{"compound": "PdNiBi2", "space_group": "P-3m1, no. 164", "method": "DFT (PBE)", "density of states within about 0.2 eV of the Fermi level [states/eV per atom]": 0.586, "mean Fermi velocity [10⁵ m/s]": 6.533}
{"compound": "zinc-blende indium phosphide", "space_group": "F-43m, no. 216", "method": "DFT (PBEsol)", "lattice constant a [Å]": 5.874, "density [g/cm³]": 4.779, "mean distance to the nearest neighbour [Å]": 2.543, "mean distance from In to its 4 nearest neighbours [Å]": 2.543, "lab value": "a = 5.87 Å (300 K), density = 4.78 g/cm³ (single crystal, 298 K)"}